At the DD-r²SCAN level, N_O–V_Ga in monoclinic Ga2O3 (Ga site with 4 O neighbours at a mean 1.84 Å and O site with 3 Ga neighbours at a mean 1.87 Å, magnetic moment 0 μ_B at q = +2 and 1 μ_B at q = +1) (remark: one charge is never the lowest (negative U); the same atoms are lower as another defect; it has rearranged away from the named sites; the host also self-traps holes; such values missed their lab check) shows an Eem for hole capture at q = +1 (vertical, if radiative) of 1.44 eV and an E_opt (vertical), hole photoionization to the valence band from charge +2 of 4.92 eV.
At the DFT-r2SCAN level, Zn on Si's site in 3C-SiC in F-43m (net spin 1 μB at charge -1 and 0 μB at charge -2) (remark: such energies were too low in their lab check) shows a vertical emission energy for radiative capture of an electron by the defect in charge state -1 of 0.35 eV and an E_opt (vertical), hole photoionization to the valence band from charge -1 of 1.37 eV.
At the DD-r²SCAN level, Cd on Sn's site in rutile SnO2 in P42/mnm (net spin 2 μB at charge 0 and 1 μB at charge -1) (remark: such values missed their lab check) shows a vertical emission energy for radiative capture of an electron by the defect in charge state 0 of 1.97 eV, an E_opt (vertical), electron photoionization to the conduction band from charge -1 of 3.22 eV, an Eem for hole capture at q = -1 (vertical, if radiative) of 0.77 eV and an E_opt (vertical), hole photoionization to the valence band from charge 0 of 2.02 eV.
At the DD-r²SCAN level, Ta_Hf–H_i in monoclinic HfO2 in P21/c (net spin moment: 0 μB for charge 0, 1 μB for charge -1) (remark: such values missed their lab check) shows a vertical emission energy for radiative capture of an electron by the defect in charge state 0 of 0.26 eV and an E_opt (vertical), electron photoionization to the conduction band from charge -1 of 2.12 eV.
At the DFT-HSE06 level, C_Si–Ti_Si in β-Si3N4 (N↑ − N↓ equivalent to 0 μB at q = 0 and 1 μB at q = -1, higher-lying local minimum at q = -1) (remark: such energies were too low in their lab check) shows a vertical emission energy for radiative capture of an electron by the defect in charge state 0 of 1.50 eV, an E_opt (vertical), electron photoionization to the conduction band from charge -1 of 3.03 eV, an Eem for hole capture at q = -1 (vertical, if radiative) of 2.74 eV and an E_opt (vertical), hole photoionization to the valence band from charge 0 of 4.26 eV.
At the DFT-HSE06 level, Al_Ge–Ga_Ge in alpha-Ge (net spin moment: 1 μB for charge -1, 0 μB for charge -2) (remark: the pair isn't bound at some charges; such energies were too low in their lab check) shows a vertical emission energy for radiative capture of an electron by the defect in charge state -1 of 0.37 eV and an E_opt (vertical), hole photoionization to the valence band from charge -1 of 0.42 eV.
According to HISS, Ge_Si–Na_i in α-quartz SiO2 (N↑ − N↓ equivalent to 1 μB at q = 0 and 0 μB at q = -1, higher-lying local minimum at q = 0) (remark: it has rearranged away from the named sites; one charge is never the lowest (negative U); such values missed their lab check) has a vertical emission energy for radiative capture of an electron by the defect in charge state 0 of 2.70 eV, an E_opt (vertical), electron photoionization to the conduction band from charge -1 of 5.65 eV, an Eem for hole capture at q = -1 (vertical, if radiative) of 3.32 eV and an E_opt (vertical), hole photoionization to the valence band from charge 0 of 6.27 eV.
At the DFT-HSE06 level, Si_Ga–Zn_Ga in monoclinic ZnGaInO4 in P2/m (cation-ordered cell, M = 1 μB at charge +1, M = 0 μB at charge 0) (remark: such energies were too low in their lab check) shows a vertical emission energy for radiative capture of an electron by the defect in charge state +1 of 1.58 eV and an E_opt (vertical), hole photoionization to the valence band from charge +1 of 1.44 eV.
At the HISS level, the point defect N_O in ordered Hf0.5Zr0.5O2 in Pc (at an O site coordinated by 2 Hf and 1 Zr (mean distance 2.11 Å), magnetic moment 1 μB in charge state +2 and 0 μB in charge state +1, metastable configuration in charge state +2) (remark: the host also self-traps holes; such values missed their lab check) shows an Eem for hole capture at q = +1 (vertical, if radiative) of 0.72 eV and an E_opt (vertical), hole photoionization to the valence band from charge +2 of 3.69 eV.
At the HISS level, the point defect Hg_In in cubic In2O3 (6-fold O-coordinated In site, mean distance 2.19 Å, total magnetic moment 1 μB for q = 0 and 0 μB for q = -1) (remark: such values missed their lab check) shows a vertical emission energy for radiative capture of an electron by the defect in charge state 0 of 0.63 eV and an E_opt (vertical), electron photoionization to the conduction band from charge -1 of 2.59 eV.
At the DFT-HSE06 level, Ca on Ga's site next to Cd on Ga's site in wurtzite GaN in P63mc (net spin 1 μB at charge -1 and 0 μB at charge -2, in a metastable form at charge -2) (remark: the pair isn't bound at some charges; such energies were too low in their lab check) shows a vertical emission energy for radiative capture of an electron by the defect in charge state -1 of 1.31 eV, an E_opt (vertical), electron photoionization to the conduction band from charge -2 of 2.37 eV, an Eem for hole capture at q = -2 (vertical, if radiative) of 0.84 eV and an E_opt (vertical), hole photoionization to the valence band from charge -1 of 1.90 eV.
According to DFT-r2SCAN, the point defect As_O in baddeleyite (ZrO2) (4-fold Zr-coordinated O site, mean distance 2.21 Å, total magnetic moment 1 μB for q = +4 and 0 μB for q = +3) (remark: it has rearranged away from the named sites; one charge is never the lowest (negative U); such energies were too low in their lab check) has a vertical emission energy for radiative capture of an electron by the defect in charge state +4 of 2.38 eV and an E_opt (vertical), electron photoionization to the conduction band from charge +3 of 3.96 eV.
According to DD-r²SCAN, the point defect Ir_Ti in rutile TiO2 in P42/mnm (net spin moment: 3 μB for charge +2, 2 μB for charge +1) (remark: depends on the cell's size; the host also self-traps holes; such values missed their lab check) has an Eem for hole capture at q = +1 (vertical, if radiative) of 0.30 eV and an E_opt (vertical), hole photoionization to the valence band from charge +2 of 1.94 eV.
At the DFT-HSE06 level, the point defect V_Sr in tetragonal TiSrO3 (net spin moment: 1 μB for charge -1, 0 μB for charge -2) (remark: one charge is never the lowest (negative U); depends on the cell's size; may include a distortion of the host itself; such energies were too low in their lab check) shows a vertical emission energy for radiative capture of an electron by the defect in charge state -1 of 1.67 eV and an E_opt (vertical), hole photoionization to the valence band from charge -1 of 1.68 eV.
At the DFT-r2SCAN level, Zn_Al–V_Al in wurtzite AlN in P63mc (net spin moment: 2 μB for charge 0, 3 μB for charge -1) (remark: the spin is unsure; may be a broken-symmetry spin state; such energies were too low in their lab check) shows a vertical emission energy for radiative capture of an electron by the defect in charge state 0 of 3.61 eV, an E_opt (vertical), electron photoionization to the conduction band from charge -1 of 4.42 eV, an Eem for hole capture at q = -1 (vertical, if radiative) of 0.48 eV and an E_opt (vertical), hole photoionization to the valence band from charge 0 of 1.29 eV.
At the DD-r²SCAN level, the point defect C_O in hexagonal La2O3 (net spin moment: 2 μB for charge 0, 1 μB for charge -1) (remark: the host also self-traps holes; such values missed their lab check) shows an Eem for hole capture at q = -1 (vertical, if radiative) of 2.80 eV and an E_opt (vertical), hole photoionization to the valence band from charge 0 of 4.32 eV.
According to DFT-r2SCAN, the point defect Cr_Ge in argutite (GeO2) (net spin moment: 2 μB for charge 0, 3 μB for charge -1) (remark: such energies were too low in their lab check) has a vertical emission energy for radiative capture of an electron by the defect in charge state 0 of 0.60 eV, an E_opt (vertical), electron photoionization to the conduction band from charge -1 of 2.14 eV, an Eem for hole capture at q = -1 (vertical, if radiative) of 0.37 eV and an E_opt (vertical), hole photoionization to the valence band from charge 0 of 1.91 eV.
At the DD-r²SCAN level, the point defect As_Al in sapphire (Al2O3) (net spin moment: 1 μB for charge +1, 0 μB for charge 0) (remark: one charge is never the lowest (negative U); such values missed their lab check) shows a vertical emission energy for radiative capture of an electron by the defect in charge state +1 of 3.85 eV, an E_opt (vertical), electron photoionization to the conduction band from charge 0 of 7.10 eV, an Eem for hole capture at q = 0 (vertical, if radiative) of 3.05 eV and an E_opt (vertical), hole photoionization to the valence band from charge +1 of 6.30 eV.
According to HISS, Zn_Si–F_i in diamond cubic Si in Fd-3m (net spin moment: 2 μB for charge +1, 1 μB for charge 0) (remark: the spin is unsure; such values missed their lab check) has a vertical emission energy for radiative capture of an electron by the defect in charge state +1 of 1.04 eV and an E_opt (vertical), hole photoionization to the valence band from charge +1 of 0.38 eV.
According to DFT-HSE06, vanadium at the Al position in rhombohedral AlLaO3 in R-3c (net spin moment: 2 μB for charge 0, 3 μB for charge -1) (remark: such energies were too low in their lab check) has a vertical emission energy for radiative capture of an electron by the defect in charge state 0 of 0.19 eV, an E_opt (vertical), electron photoionization to the conduction band from charge -1 of 2.16 eV, an Eem for hole capture at q = -1 (vertical, if radiative) of 3.30 eV and an E_opt (vertical), hole photoionization to the valence band from charge 0 of 5.28 eV.
At the HISS level, the point defect B_N in h-BN in P63/mmc (net spin moment: 1 μB for charge +1, 0 μB for charge 0) (remark: such values missed their lab check) shows a vertical emission energy for radiative capture of an electron by the defect in charge state +1 of 3.79 eV, an E_opt (vertical), electron photoionization to the conduction band from charge 0 of 6.24 eV and an E_opt (vertical), hole photoionization to the valence band from charge +1 of 2.47 eV.
At the HISS level, N on O's site in cubic Y2O3 in Ia-3 (net spin 2 μB at charge +3 and 1 μB at charge +2) (remark: it has rearranged away from the named sites; one charge is never the lowest (negative U); such values missed their lab check) shows a vertical emission energy for radiative capture of an electron by the defect in charge state +3 of 3.31 eV and an E_opt (vertical), electron photoionization to the conduction band from charge +2 of 6.19 eV.
At the DFT-r2SCAN level, the point defect Cd_C in cubic C in Fd-3m (net spin moment: 1 μB for charge -1, 0 μB for charge -2) (remark: such energies were too low in their lab check) shows a vertical emission energy for radiative capture of an electron by the defect in charge state -1 of 1.19 eV, an E_opt (vertical), electron photoionization to the conduction band from charge -2 of 1.36 eV, an Eem for hole capture at q = -2 (vertical, if radiative) of 3.00 eV and an E_opt (vertical), hole photoionization to the valence band from charge -1 of 3.16 eV.
According to DFT-HSE06, the point defect V_O in wurtzite BeO in P63mc (net spin moment: 1 μB for charge +1, 0 μB for charge 0) (remark: such energies were too low in their lab check) has a vertical emission energy for radiative capture of an electron by the defect in charge state +1 of 3.63 eV, an E_opt (vertical), electron photoionization to the conduction band from charge 0 of 7.36 eV, an Eem for hole capture at q = 0 (vertical, if radiative) of 2.20 eV and an E_opt (vertical), hole photoionization to the valence band from charge +1 of 5.93 eV.